DFT-r2SCAN run on non-crystalline Ga-Zn oxide of metal composition Ga:Zn = 1:1, O atom (bonded to 3 Ga; 3.74 Å from the defect) at an O vacancy (charge +2; the missing O was bonded to 2 Ga and 2 Zn; nearest metals Ga at 1.8 Å, Ga at 2.0 Å, Zn at 2.1 Å, Zn at 2.6 Å and Zn at 3.4 Å) (remark: not checked against measurements; a learned potential made the glass; without the cell's charged background, about 0.2 eV higher per unit of positive charge; with the core hole its sign may differ) finished: initial-state O 1s core-level shift (CLS) from the mean O binding energy in the defect-free film = 0.55 eV, change in the atom's initial-state O 1s binding energy on introducing the defect = 0.64 eV
rev-vdW-DF2 run on NH₂/NH-terminated β-Si₃N₄(0001) (6.0 NH₂ nm⁻², 6.0 NH nm⁻²), band of the antisymmetric N-H stretch of hydrogen-bonded NH2 bonded to Si (mixed with the antisymmetric N-H stretch of weakly hydrogen-bonded NH2 bonded to Si; one mode per cell) at the reacting site after the step Ru(dmbd)(CO)3 → Ru(dmbd)(CO)2* + CO (dmbd = 2,3-dimethylbutadiene), 1.5 nm² surface cell (remark: not checked against measurements; the product may have lower forms) finished: infrared intensity per cell for polarization perpendicular to the surface = 53 km/mol
rev-vdW-DF2 run on hydroxylated α-Al₂O₃(0001) surface with 15.3 bridging OH groups per nm², band of the antisymmetric deformation of CH3 bonded to C (mixed with the scissor of CH2 bonded to C and Ru; C-C stretch of C bonded to three C and Ru; 6 modes per cell) at the reacting site after the step Ru(dmbd)(CO)3 → Ru(dmbd)(CO)2* + CO (dmbd = 2,3-dimethylbutadiene), 1.4 nm² surface cell (remark: not checked against measurements; the product may have lower forms) finished: infrared intensity per cell for polarization perpendicular to the surface = 13 km/mol
PBEsol ΔSCF on r2SCAN+rVV10 geometries run on pristine (001) facet of C54-type TiSi₂, Cl atom (bonded to W, and to Ti of the surface; one of 4 alike) of intact adsorbed WCl5, areal coverage of 0.64 per square nanometer (remark: not checked against measurements; the thin slab distorts; the surface is metastable, as it has a lower form; at best metastable, as a reacted form is lower) finished: Cl 2p3/2 binding energy shift relative to Cl bonded to H in gas-phase HCl (work function of the adsorbate-free surface added) = -4.77 eV
optB88-vdW//rev-vdW-DF2 run on (CH₃)₂NNH₂* → N(CH₃)₂* + NH₂* elementary step on ruthenium (0001) with 1.9 1,3-cyclohexadiene molecules per square nanometre, 1.59 nm² cell, chd: 1,3-cyclohexadiene (remark: the same calculation in rev-vdW-DF2 missed its lab check on clean surfaces' barriers) finished: intrinsic activation energy of the surface step, from the adsorbed reactant = 0.21 eV
DFT-PBEsol run on wurtzite GaN co-doped with Sr (12.5% of cation sites) and Sn (12.5% of cation sites), 0 GPa, one Ga₃₆Sr₆Sn₆N₄₈ quasirandom supercell, lowest of the unconstrained ferroelectric switching paths found, 48 formula units (remark: not checked against measurements) finished: polarisation switching barrier = 73.1 meV per formula unit
transition-state theory on r2SCAN+rVV10 run on amorphous Hf2Si2O5N2, reaction Si-O + H2 → Si-H + H-O of one molecule with one Si-O bond, at one 1.64 Å bond picked for a low transition state, with the attacked Si bonded to 3 O and 1 N, and the leaving O to 1 Si and 2 Hf at angles of 90° and 138° to the bond (remark: not checked against measurements; a learned potential made the glass; other bonds change too; the attacked bond doesn't fully break; no tunnelling or back reaction) finished: log10 prefactor (s⁻¹, incl. ZPE term, 25 °C) = 12.2, log10 prefactor (s⁻¹, incl. ZPE term, 400 °C) = 11.6, log10 prefactor (s⁻¹, incl. ZPE term, 900 °C) = 11.3
HSE06 + one-dimensional multiphonon theory run on ZB indium monophosphide, Nb_In, spin state with total moment 1 μB for defect charge +1 and 2 μB for defect charge 0 (remark: from an extrapolated curve; other routes probably dominate; such values missed their lab check badly, and real capture can be far faster) finished: direct multiphonon hole capture cross-section at 300 K, charge state 0 = 1.1e-22 cm², direct multiphonon hole capture cross-section at 150 K, charge state 0 = 5.8e-24 cm², direct multiphonon hole capture cross-section at 450 K, charge state 0 = 9.2e-22 cm², nonradiative hole capture coefficient at 300 K, direct multiphonon emission, for a centre initially in charge state 0 = 1.6e-15 cm³/s, local Arrhenius activation energy of the cross-section for capturing a hole at charge 0, near 300 K = 0.13 eV
rev-vdW-DF2 + harmonic transition-state theory run on migration of the O atom from a deeper site toward the Sc-terminated (010) surface of ScSi, c < a < b setting, O overlayer of 5.2 nm⁻² (3/cell), least-bound adatom moving from its lowest-energy site at 2.15–4.3 Å depth to its lowest-energy site at ≤ 2.15 Å, the rest remaining on the surface (remark: not checked against measurements; metastable, as a structure with a displaced host atom lies lower; rough, as the saddle is mainly a motion of other atoms; the saddle leads to a state with a displaced host atom) finished: log₁₀(k/s⁻¹) at 200 °C = 4.2, log₁₀(k/s⁻¹) at 300 °C = 5.8, log₁₀(k/s⁻¹) at 400 °C = 6.8
DFT-HSE06 run on rutile germanium(IV) oxide [P4₂/mnm], Rh_Ge, lowest-energy configuration for each charge state (remark: the supercell may bias an open shell's anisotropy; not checked against measurements) finished: rate of change of formation energy with (001) in-plane biaxial tensile strain at charge 0 = -12 meV/%, strain derivative of the defect formation energy under uniaxial tension along [100], charge state 0 = -3 meV/%
HSE06 on r2SCAN geometries run on non-crystalline In-Ga oxide of metal composition In:Ga = 2:1, In atom (bonded to 6 O; 2.64 Å from the defect) at an O vacancy (charge 0; the missing O was bonded to 2 In and 1 Ga; nearest metals In at 1.6 Å, Ga at 1.7 Å, In at 2.6 Å, In at 3.3 Å and In at 3.6 Å) (remark: such values missed their lab check, which had only other elements; a learned potential made the glass) finished: ¹¹⁵In NQCC (C_Q) = -334 MHz
ωB97M-V/SMD//B3LYP-D4 run on aqueous oxidation of the Si-H bond of Si-H at a corner of a ten-atom cage cut from silicon and capped with H, as on a (111) face (a cluster model of silicon) by H2O2 with HCl, one-step oxidation by 1 molar preassociated etchant with 3 added explicit waters (remark: this method missed its lab check; probably too high, as this functional overestimates saddles with a long O-O bond) finished: transition-state free energy at 25 °C referenced to infinitely separated reactants (Si–O and H–O bonds formed, Si–H and O–O bonds broken, 2 H transferred) = 139.8 kJ/mol
r2SCAN + harmonic transition-state theory run on ruthenia [P4₂/mnm], Cᵢ diffusion, in the (001) plane, where transport is slowest (remark: not checked against measurements; run without spin, though r2SCAN would give the crystal moments; one hop wasn't confirmed by a DFT saddle, so a barrier may be higher; most of the impurity would be trapped at vacancies, so a measured diffusivity would be lower) finished: log₁₀ D (D in m²/s) at 100 °C = -24.9, log₁₀ D (D in m²/s) at 400 °C = -16.6, log₁₀ D (D in m²/s) at 800 °C = -12.9, Arrhenius activation energy Ea of diffusion at 400 °C = 1.35 eV, log10 D0 (D0 in m²/s, T = 400 °C) = -6.5
harmonic transition-state theory on r2SCAN+rVV10//rev-vdW-DF2 run on the reaction Al(C2H5)2(EtCp)* → Al(C2H5)(EtCp)* + C2H5* on Al/Ir-terminated IrAl(110) (remark: the same calculation in rev-vdW-DF2 missed its lab check on barriers; an adsorbate's ring lies on the surface, and has nearly left its metal) finished: log10 of the rate constant of the forward reaction in s⁻¹ at 200 °C = 8.8, log10 of the rate constant of the forward reaction in s⁻¹ at 300 °C = 9.6, log10 of the rate constant of the forward reaction in s⁻¹ at 400 °C = 10.2, log10 of the reverse rate constant in s⁻¹ at 300 °C, per site at unit coverages = 7.0
r2SCAN+rVV10 run on MFM capacitor at 0 V (ferroelectric: tetragonal P4mm BaTiO₃ (001), both electrodes: Pt (001)), 17-cation-plane film, TiO₂-ended, fcc Pt epitaxially strained to the film, abrupt interfaces, one polar domain, outermost cation layer at the top interface 100 % Nb, positive bound charge at the top interface (remark: not checked against measurements) finished: out-of-plane zero-field polarization of the structure at the film center = 36.5 μC/cm², electric flux density D at mid-thickness of the film = 37.0 μC/cm², out-of-plane strain at the film centre with respect to bulk constrained to the same in-plane lattice = 0.2 %, average out-of-plane polar cation–anion displacement in the bulk = 0.14 Å
transition-state theory on r2SCAN+rVV10 run on a-Si:H supercell of composition H₁₂Si₁₀₈ (hydrogen atomic fraction 10%), reaction Si-H + NH3 → Si-NH2 + H2 of one molecule with one Si-H bond, at one representative 1.5 Å bond, attacked Si with bond lengths Si–H 1.50 Å and Si–Si 2.30, 2.32 and 2.32 Å, leaving H bonded to 1 Si (remark: not checked against measurements; a learned potential made the glass; other bonds change too; the highest of 2 saddles; includes the molecule's move from another atom, where it may react more easily; no tunnelling or back reaction) finished: log10 prefactor (s⁻¹, incl. ZPE term, 25 °C) = 14.4, log₁₀ of the elementary-step rate constant in s⁻¹ once the molecule has reached the bond, at 400 °C = 2.1, log10 prefactor (s⁻¹, incl. ZPE term, 400 °C) = 13.7, log₁₀ of the elementary-step rate constant in s⁻¹ once the molecule has reached the bond, at 900 °C = 6.9, log10 prefactor (s⁻¹, incl. ZPE term, 900 °C) = 13.5
DFT-r2SCAN run on carborundum [P6₃mc], N interstitial at the Si-core 90° basal Shockley partial dislocation, 4H polytype, Burgers vector 1/3⟨1-100⟩, line along ⟨11-20⟩, glide plane (0001), core structure: glide set, with the single-period reconstruction, one defect per 12.3 Å of line (remark: not checked against measurements) finished: ε(+1/0) − E_VBM,bulk at the core = 1.02 eV, ε(0/-1) − E_VBM,bulk at the core = 1.55 eV, ε(+3/+1) − E_VBM in the bulk = 0.36 eV, ε(+1/0) − E_VBM in the bulk = 0.58 eV, ε(0/-1) − E_VBM in the bulk = 1.67 eV
r2SCAN+rVV10 run on ZnO(0001) (wurtzite, hydroxylated, 5.6 bridging OH/nm²), C atom (bonded to H and 2 C, and to Zn of the surface) of intact adsorbed acetylacetone (enol), areal coverage of 0.92 per square nanometer (remark: the slab has an unscreened polarization field; at best metastable, as a reacted form is lower; a bond of the surface opens) finished: C-H bond distance = 1.09 Å, shortest C-C bond distance = 1.42 Å, maximum C–C bond length = 1.54 Å, carbon–zinc bond distance to the surface = 2.13 Å, height relative to the topmost heavy atom of the surface before adsorption = 0.9 Å
PBEsol on HSE06 geometries run on cubic diamond (carbon), Pd_C, charge -1, spin 3/2, about Td symmetry, nucleus: Pd with 12 C at 1.87 to 2.58 Å, part of the defect and with the most spin finished: atomic spin population (Voronoi partitioning) = 0.793 electrons
RPBE on r2SCAN geometries run on HfB2 [P6/mmm], Nb migration by the vacancy mechanism, on Hf's site, paired with a vacancy of Hf (remark: not checked against measurements; may not be converged with the cell's size) finished: solute–vacancy binding energy (positive = attractive) = 0.30 eV
r2SCAN with HSE06 band edges + a polaron self-interaction correction run on cubic dysprosium sesquioxide, Na_Dy, lattice site of multiplicity 8 and Wyckoff letter a, bonded to 6 O, bond lengths averaging 2.28 Å (remark: the host's gap may be too narrow; the carriers probably lie mostly on the host's atoms; 4f levels left out) finished: trap level Et − Ev (2−/−) = 1.47 eV, trap depth Ec − Et (2−/−) = 3.98 eV
r2SCAN with semicore states run on non-crystalline In-Ga oxide of metal composition In:Ga = 3:1, In atom (bonded to 5 O at 2.05 to 2.26 Å), defect-free, melt-quenched sample 8 (remark: such values missed their lab check, which had only other elements; a learned potential made the glass) finished: ¹¹⁵In NQCC (C_Q) = -126 MHz
DFT-r2SCAN run on Bi interstitial in a-TiSi, atom relaxed after insertion at the largest voids, unweighted mean over sites (remark: not checked against measurements; a learned potential made the glass) finished: E_sol (ref. bulk Bi) = 1.67 eV
optB88-vdW//rev-vdW-DF2 run on the reaction Al(CH3)3F* → Al(CH3)3* + F* on Pt(111) (remark: the same calculation in rev-vdW-DF2 missed its lab check; a bond is so stretched that an adsorbate may be little more than its pieces; the top lies below the separated reactants or products) finished: intrinsic activation energy of the surface step, from the adsorbed reactant = 1.63 eV